Computed values

Formula	Method	Nearest surface Ru distance from adsorbate C [Å]	Maximum C–C bond distance in the adsorbate [Å]
cyclo[C(C(CH3)2)CHCHC(CH3)CHCH] adsorbed on Ru(10-11)	rev-vdW-DF2	2.16	1.52